Crystal & Space group & System & Functional & Remark & Electron effective mass [m_e] \\
\hline
rhombohedral Mg$_2$TiSiO$_6$ & R3 & - & PBE & - & 2.16 \\
monoclinic PbSi$_5$N$_8$ & Pm & - & GFN1-xTB (tight binding) & doubtful & 1.62 \\
tetragonal SnZnO$_2$ & P4mm & - & rVV10 & - & 0.34 \\
trigonal ScTlMo$_2$O$_8$ & P-3m1 & uniaxially strained by -2.4% along [0001] & LDA & doubtful & 1.28 \\
tetragonal SrCaZr$_2$O$_6$ & P4/mmm & - & revPBE & - & 0.52 \\
rhombohedral Li$_2$BiSbO$_6$ & R3 & - & LDA & - & 0.44 \\
trigonal Al$_3$PAsSb & P3m1 & - & PBE & doubtful & 0.14 \\
rhombohedral GeSnBr$_2$I$_2$ & R3m & uniaxially strained by -2.4% along [1-100] & rev-vdW-DF2 & - & 0.35 \\
trigonal GaAl$_5$P$_3$As$_3$ & P3m1 & under biaxial strain of +1% in the (0001) plane & r2SCAN+rVV10 & - & 0.34 \\
hexagonal AuCl & P6$_3$mc & - & r²SCAN & - & 0.21 \\
InGaAl2Se6 & Cm & +2.4% biaxial strain in the (001) plane & LDA & - & 0.20 \\
rhombohedral GaAlO$_3$ & R3m & under biaxial strain of +2% in the (0001) plane & PBE+D3 & - & 0.30 \\
HgZn3S4 & P3m1 & +0.75% biaxial strain in the (0001) plane & PW91 & - & 0.12 \\
cubic Cs$_3$ScCl$_6$ & Fm-3m & - & r²SCAN & doubtful & 2.20 \\
rhombohedral PbMgSeTe & R3m & - & vdW-DF & doubtful & 0.24 \\
monoclinic NaMgHCl$_2$ & P2/m & - & PW91 & - & 0.45 \\